DFT results

Formula	System	Functional	Remark	Result
the reaction cyclo[CH(Si)CHCHCHCH]* → (Cp)* + Si* on Mo/Si-terminated tetragonal MoSi2(110)	-	RPBE//rev-vdW-DF2	-	reaction barrier measured from the adsorbed reactant 0.42 eV
reaction Ru(C2H5)Cp(CO)2* → Ru(C2H5)(CO)2* + (Cp)* on Ru(0001) precovered with 3.8 NH per nm²	1.59 nm² of surface per periodic cell	optB88-vdW//rev-vdW-DF2	the same calculation in rev-vdW-DF2 missed its lab check on clean surfaces' barriers; DFT didn't follow the whole path	reaction barrier measured from the adsorbed reactant 0.70 eV; E_a,app (from the gas-phase reactant) -1.54 eV
HCOOH* → CHOH* + O* on EtCp-precovered Ir(211) (1.6 EtCp/nm²)	1.82 nm² of surface per periodic cell	rev-vdW-DF2	this method missed its lab check on clean surfaces' barriers	reaction barrier measured from the adsorbed reactant 0.65 eV; reverse activation barrier from the separately adsorbed products 1.37 eV
CH₃C(CH)O* → CH₂C(CH)O* + H* step on a η2-CuAl(001) slab with Al/Cu termination, Miller indices referred to axes b < c < a	-	r2SCAN+rVV10//rev-vdW-DF2	the same calculation in rev-vdW-DF2 missed its lab check	reaction barrier measured from the adsorbed reactant 1.47 eV
*CH₃CH₂I → *C₂H₅ + *I on Rh(111) predosed with chlorine to 6.0 atoms nm⁻²	1.01 nm² of surface per periodic cell	optB88-vdW//rev-vdW-DF2	the same calculation in rev-vdW-DF2 missed its lab check on clean surfaces' barriers	reaction barrier measured from the adsorbed reactant 0.89 eV; reverse activation barrier from the separately adsorbed products 1.63 eV; coverage-induced shift of the transition-state energy from its clean-surface value, both relative to the gas phase 0.69 eV
BH₃* → BH₂* + H* on acac-precovered Mo(110) (2.3 acac/nm²)	1.75 nm² cell, acac: acetylacetonate	optB88-vdW//rev-vdW-DF2	the same calculation in rev-vdW-DF2 missed its lab check on clean surfaces' barriers; the layer has a lower arrangement that the search missed; the barrier may be too high, as the path starts above the reactants' lowest state	reaction barrier measured from the adsorbed reactant 0.62 eV
AlI₃* → AlI₂* + I* on Al/Ni-terminated NiAl(110) with 3.0 (EtCp) per nm² already adsorbed	1.64 nm² of surface per periodic cell	rev-vdW-DF2	this method missed its lab check on clean surfaces' barriers; an adsorbed state may be short-lived; it may split as it lands; the saddle has no imaginary mode on a rigid slab	reaction barrier measured from the adsorbed reactant 1.19 eV
reaction CpH* → (Cp)* + H* on Al-terminated D023-ZrAl3(110)	-	optB88-vdW//rev-vdW-DF2	the same calculation in rev-vdW-DF2 missed its lab check	reaction barrier measured from the adsorbed reactant 0.94 eV; E_a,app (from the gas-phase reactant) -0.31 eV
elementary step *CH₃C(CH₂)NC(CH₂)NCH(CH₂)CH₂ → *CH₂CH(CH₂)NC(CH₂)NC(CH₂)CH₂ + *H on the Ni/Si-terminated (010) facet of NiSi in the cell setting with b < a < c	-	RPBE//rev-vdW-DF2	may include a sideways shift of the top layer, which this method favours	reaction barrier measured from the adsorbed reactant 0.88 eV
reaction ScCp2Cl* → Sc(cyclo[CCHCHCHCH])CpCl* + H* on Al/Sc-terminated Al3Sc(111) precovered with 5.4 C2H5 per nm²	2.03 nm² of surface per periodic cell	r2SCAN+rVV10//rev-vdW-DF2	the same calculation in rev-vdW-DF2 missed its lab check on clean surfaces' barriers; the barrier may be too high, as the path starts above the reactants' lowest state	reaction barrier measured from the adsorbed reactant 2.08 eV; E_a,app (from the gas-phase reactant) 1.31 eV
reaction CH₃CH₂CH₂CH₂* → CH₃CH₂CH₂CH* + H* on Si-terminated ZrSi₂(021) (axes c < a < b)	-	optB88-vdW//rev-vdW-DF2	the same calculation in rev-vdW-DF2 missed its lab check	reaction barrier measured from the adsorbed reactant 1.08 eV
reaction CH3* → CH2* + H* on Si-terminated tetragonal WSi2(112) precovered with 4.8 CH3 per nm²	1.24 nm² of surface per periodic cell	RPBE//rev-vdW-DF2	the surface itself rearranges	reaction barrier measured from the adsorbed reactant 0.64 eV; reverse activation barrier from the separately adsorbed products 0.79 eV; coverage-induced shift of the transition-state energy from its clean-surface value, both relative to the gas phase 0.51 eV
Ni(CH₂CHCH₂)₂* → Ni(CH₂CHCH₂)* + CH₂CHCH₂* step on the Ni-terminated (100) facet of δ-Ni₂Si, indexed with b < a < c	-	RPBE//rev-vdW-DF2	-	reaction barrier measured from the adsorbed reactant 0.32 eV
reaction Al(CH3CH(CH2)CH3)3* → Al(CH3CH(CH2)CH3)2* + CH3CH(CH2)CH3* on Al-terminated RuAl(100) precovered with 1.9 CH3CH(CH2)CH3 per nm²	1.61 nm² of surface per periodic cell	RPBE//rev-vdW-DF2	the reactant is unbound in this method, so this means little	reaction barrier measured from the adsorbed reactant 0.60 eV
reaction SiH3Cl* → SiH3* + Cl* on Si-terminated IrSi(011) (axes b < a < c) precovered with 8.9 Cl per nm²	1.57 nm² of surface per periodic cell	r2SCAN+rVV10//rev-vdW-DF2	the same calculation in rev-vdW-DF2 missed its lab check on clean surfaces' barriers; the layer rearranges into a higher form than its reference, and a lower one may exist	reaction barrier measured from the adsorbed reactant 2.18 eV; reverse activation barrier from the separately adsorbed products 2.90 eV; E_a,app (from the gas-phase reactant) 1.86 eV
Pt(CH₂CHCH₂)_ads → Pt_ads + CH₂CHCH₂_ads on platinum (111)	-	RPBE//rev-vdW-DF2	-	reaction barrier measured from the adsorbed reactant 1.02 eV